When gaseous P(iPr)3 (name: triisopropylphosphine) is calculated with ωB97X-D3(BJ), the P Hirshfeld charge is 0.10 e, the least positive Hirshfeld charge on one isopropyl ligand is -0.04 e and the most positive Hirshfeld charge on one isopropyl ligand is -0.03 e.